- LiWOs2 in Fm-3m: r²SCAN net magnetization 0.0 μB/atom
- NaBeF3 in No. 198, gap: HSE06: the Bethe-Salpeter equation (on r2SCAN's bands, from HSE06's gap) optical gap (first bright exciton, based on the HSE06 fundamental gap) 7.31 eV
- K2PdBi2 in Cmcm: r²SCAN ΔH_f -0.5 eV/atom
- CsNaSnSeS in No. 62: r2SCAN+rVV10 ΔH_f -1.1 eV/atom
- Co3(BO3)2 in No. 161: r²SCAN net magnetization 0.0 μB/atom
- Mo2Ni7Zn in No. 12: GGA-PBE relative surplus of electronic states immediately below the Fermi energy over those immediately above -12 %, density of states on the low-DOS side of the Fermi energy 0.67 per eV per atom
- SrAgPb in No. 194: r²SCAN modulus of rigidity 21 GPa, Young's modulus 52 GPa
- ThPtGa in No. 189: r²SCAN ΔH_f -1.1 eV/atom
- Sr2TaVO6 in C2/m: GGA-PBE volume per atom 13 Å^3/atom
- InOI in No. 59, orbitals: I In O: r2SCAN+rVV10 exfoliation energy 15.6 meV Å⁻², relative I-s weight at the valence band edge of the isolated layer 0.0 %, I p contribution to the monolayer valence band maximum 99 %, relative In-s weight at the valence band edge of the isolated layer 0.0 %, In p contribution to the monolayer valence band maximum 0.0 %, relative O-s weight at the valence band edge of the isolated layer 0.0 %
- KGd5S6 in No. 164: r²SCAN bulk modulus B_0 71 GPa
- ZnAuF3 in Pm-3m: GGA-PBE calculated density 7.81 g/cm^3, formation energy ΔE_cp relative to the most competing phases 310 meV atom⁻¹, cohesion energy 2.88 eV/atom, density of states at the Fermi level 0.05 per eV per atom